{"compound": "Mn7Al2", "space_group": "P-3m1", "method": "BEEF-vdW", "remark": "doubtful", "net moment [μB per atom]": 0.25}
{"compound": "MnCo₂Ni₉", "space_group": "P4/mmm", "method": "optB88-vdW", "net moment [μB per atom]": 1.04}
{"compound": "UCo₂Si₂", "space_group": "Fmmm", "method": "mBEEF", "net moment [μB per atom]": 0.16}
{"compound": "V3Nb3Ge2Si", "space_group": "P-62m", "system": "spins alternating (0001) planes", "method": "PBEsol", "net moment [μB per atom]": 0.00}
{"compound": "Mn₂Co₃Si", "space_group": "Cmmm", "system": "+3% biaxial strain in the (001) plane", "method": "PBEsol", "net moment [μB per atom]": 1.50}
{"compound": "Nb3CrN4", "space_group": "R-3m", "system": "on the lattice of Hf3CrN4", "method": "SCAN+rVV10", "remark": "doubtful", "net moment [μB per atom]": 0.31}
{"compound": "Fe₂Mn", "space_group": "C2/m", "system": "+3% uniaxial strain along [010]", "method": "HSE03", "net moment [μB per atom]": 0.00}
{"compound": "Pt₂PdNi₃", "space_group": "P2/m", "method": "LDA", "net moment [μB per atom]": 0.48}
{"compound": "trirutile-type nickel tantalate", "method": "WC", "net moment [μB per atom]": 0.22}
{"compound": "Cr₃Al₂B₂", "space_group": "Cmmm", "system": "+1% biaxial strain in the (001) plane", "method": "PBEsol", "remark": "not the ground state", "net moment [μB per atom]": 0.37}
{"compound": "Ca₄FeNi₂C₅", "space_group": "C2/m", "method": "r2SCAN", "remark": "not the ground state", "net moment [μB per atom]": 0.18}
{"compound": "Na₂UF₆", "space_group": "Immm", "method": "r2SCAN-L", "net moment [μB per atom]": 0.22}
{"compound": "Ti₃Co₂Cu", "space_group": "P-3m1", "method": "PBEsol", "net moment [μB per atom]": 0.13}
{"compound": "Co₄Rh", "space_group": "I4/m", "method": "LDA", "net moment [μB per atom]": 1.43}
{"compound": "Mn3AlTe6", "space_group": "Pm", "system": "at 4.5 GPa", "method": "r2SCAN", "net moment [μB per atom]": 1.00}
{"compound": "Sc₂Fe₂CoAl", "space_group": "C2/m", "system": "+1% biaxial strain in the (100) plane", "method": "PBEsol", "net moment [μB per atom]": 0.55}
{"compound": "UFe₄Si₄", "space_group": "I4/m", "system": "+3.6% biaxial strain in the (001) plane, other dimensions held", "method": "MS0", "remark": "not the ground state", "net moment [μB per atom]": 0.37}
{"compound": "Nb₆MoCo₅", "space_group": "Immm", "method": "mTASK", "net moment [μB per atom]": 0.75}
{"compound": "Fe₃Co₄Si", "space_group": "I4/mmm", "method": "HSE06", "net moment [μB per atom]": 2.00}
{"compound": "D03 triiron aluminide", "system": "-3.6% uniaxial strain along [111]", "method": "LDA", "net moment [μB per atom]": 0.77, "experiment": "unstrained Fe3Al (Fm-3m): saturation moment per atom 1.3 μB"}
{"compound": "SrMnIn₃", "space_group": "Pm-3m", "system": "+2% uniaxial strain along [001], other dimensions held", "method": "HSE06", "net moment [μB per atom]": 0.00}
{"compound": "Co₅Ni₃Ru₂", "space_group": "Amm2", "method": "r2SCAN", "net moment [μB per atom]": 1.20}
{"compound": "Fe₁₀MnCo", "space_group": "P-1", "method": "PBEsol", "net moment [μB per atom]": 2.05}
{"compound": "BaIrSiO6", "space_group": "P312", "system": "on the lattice of BaIrGeO6", "method": "PBEsol", "net moment [μB per atom]": 0.15}
{"compound": "Sr₂Ni₄Si₃", "space_group": "I-4m2", "method": "PBEsol+SOC", "net moment [μB per atom]": 0.07}
{"compound": "Pt₂Co₃In₃", "space_group": "P-62m", "method": "r2SCAN", "net moment [μB per atom]": 0.67}
{"compound": "TaCo₅Zn₄", "space_group": "P4/mmm", "method": "r2SCAN+rVV10", "net moment [μB per atom]": 0.62}
{"compound": "HoIn₂O₄Cl", "space_group": "P4/mmm", "system": "on the lattice of HoBi2O4Cl", "method": "PBEsol", "net moment [μB per atom]": 0.51}
{"compound": "Cr₂PtCu", "space_group": "P4/mmm", "method": "r2SCAN", "net moment [μB per atom]": 0.00}
{"compound": "Co₆PtNi₂", "space_group": "P-3m1", "method": "PBEsol", "net moment [μB per atom]": 1.27}
{"compound": "FeTiAs", "space_group": "P-62m", "method": "PBEsol", "net moment [μB per atom]": 0.53}
{"compound": "Ca₂CoZnO₂S₂", "space_group": "P3m1", "method": "PBEsol", "net moment [μB per atom]": 0.34}